Si dangling-bond defect of the Si_2O≡Si type near the interface of HfO₂ on Si(001), 0.6 Å into the Si from interface 2, the lower (001) face of Si against HfO2, total charge 0, reaction: Si• + HCl → Si-Cl + H by HISS (remark: one path at one site in one model; the released atom ends up bonded, not free; not checked against measurements) -> energy of the final state relative to the neutral dangling bond alone and HCl in the gas -0.08 eV